With CCSD(T)//ωB97X-D3(BJ), we obtain for the gas-phase ion-pair formation e⁻ + GeMe(OMe) → GeMe⁺ + OCH3⁻ + e⁻ (remark: not checked against measurements) a thermochemical threshold energy at 0 K of 9.41 eV. Calculations on the gas-phase ion-pair formation e⁻ + ZrMe → Zr⁺ + CH3⁻ + e⁻ with r²SCAN-D4//ωB97X-D3(BJ) (remark: not checked against measurements; a ground state's spin is unsure; an atom's spin-orbit lowering may be too small) yield a thermochemical threshold energy at 0 K of 9.14 eV.